- Ba<sub>4</sub>Ag<sub>2</sub>Ga in No. 166, point defect Pb<sub>Ag</sub>, substitution level 1/8: vdW-DF3-opt1 (remark: doubtful: it includes the strain energy of another functional's geometry) ΔE<sub>sub</sub> -0.66 eV
- Ta4Mn5Al in P4/mmm, neutral Al vacancy, 40-atom cell: PBEsol+DMFT (remark: doubtful: the result may owe much to the strain of another method's geometry) largest screened d-shell local moment in the paramagnetic phase 1.579 μ_B, instantaneous d-shell moment (maximum over sites) 2.471 μ_B
- ScBiSb<sub>2</sub>Te<sub>6</sub> in No. 8, neutral point defect V<sub>Sb</sub> (site 2 of 2), 30-atom supercell, referenced to the pure elements: rev-vdW-DF2 (remark: doubtful: it includes the strain energy of another functional's geometry) formation enthalpy 1.84 eV
- La<sub>3</sub>Al<sub>2</sub>Ga<sub>2</sub> in No. 71: r2SCAN+SOC formation energy from the elements -0.60 eV per atom
- Mg<sub>2</sub>AuGaSe<sub>4</sub> in No. 121, neutral point defect V<sub>Ga</sub>, 32-atom supercell, referenced to the pure elements: PBEsol+D3 (remark: doubtful) formation enthalpy 3.11 eV
- Al4P3As in P-4m2, Ga substituting for Al (next to 4 P), 1 in 16: r²SCAN lattice parameter a 3.909 Å, c lattice constant 11.04 Å, average bond length at the dopant site (4 nearest neighbors) 2.379 Å, relative change in volume per atom -0.073 %
- ordered Hf<sub>0.8</sub>Zr<sub>0.2</sub>Co (110) surface in No. 123, 6.6 Å thick film: PBEsol specific surface energy 1.88 J/m²
- Zr<sub>3</sub>In in No. 139, point defect Ta<sub>Zr</sub> (site 1 of 2), substitution level 1/27: r²SCAN electronic DOS in a window of about ±0.4 eV centered on the Fermi energy 0.894 states/eV per atom
- Ta4FeP in P4/mcc, neutral P-on-Fe antisite, 24-atom cell: r²SCAN average outward displacement of the defect's nearest neighbors 0.025 Å, max. displacement of host atoms 0.036 Å
- Hf4ZrS5Se5 in Cm, sheet, 2 layers: r2SCAN+D3(BJ) (remark: doubtful) ionization energy 6.06 eV
- Sc<sub>6</sub>Si<sub>2</sub>C (111) surface in No. 225, 5.0 Å thick film: PBEsol vacuum work function 3.73 eV
- Li2UBr6 in P-31c: LDA+U (remark: not the ground state) magnetic moment 0.22 μ_B/atom